Calculated properties

[DFT (PBE)] Pb₅C₃Ge₂ (space group No. 44): DOS near EF (about ±0.2 eV) = 0.171 states/eV per atom